Simulation summary

Y₂CdS₄ (#227), at the lattice parameters of Sc₂CdS₄ by LDA -> average electron effective mass 0.20 m₀
IAtCl2 (P-1) by rVV10 (remark: doubtful: the gap is so narrow that the bands may be inverted) -> average electron effective mass 0.75 m₀
BeCd₃Zn₆S₁₀ (#6) by OFR2 -> average electron effective mass 0.18 m₀
Al2Hf2O7 (C2/m) by HSE06 -> average electron effective mass 0.55 m₀
CSe2 (P42/mnm) by PBEsol+D3 -> average electron effective mass 0.76 m₀
HfTiN₂O (#107) by MS-B86bl (remark: doubtful) -> average electron effective mass 0.34 m₀
HfO₂ (#31), under +3.38% shear between [100] and [010] by TASK -> average electron effective mass 1.09 m₀
Ti₂Si₅C₇ (#160) by GFN1-xTB (tight binding) -> average electron effective mass 1.19 m₀